Computed values

- ScAl7N8 in Cm, As replacing N (As_N), chemically ordered alloy, 2a site, 4 Al neighbors, mean bond length 1.94 Å: DD-RSH-CAM distance between As and its nearest neighbor N in the +6 charge state 1.83 Å, off-centre displacement of the As atom at charge +6 1.48 Å, distance between As and its nearest neighbor Al in the +1 charge state 2.32 Å, off-centre displacement of the As atom at charge +1 0.09 Å, distance between As and its nearest neighbor Al in the 0 charge state 2.29 Å, off-centre displacement of the As atom at charge 0 0.07 Å